Calculated properties

compound & system & functional & remark & shortest bond length between an O atom of the adsorbate and an Ru atom of the surface [Å] \\
\hline
atomic O adsorbed on Ru(0001), with a quarter layer of O in hcp hollows (2×2) & coverage 0.99 per nm² & vdW-DF2 & a bond of the surface opens & 2.02 \\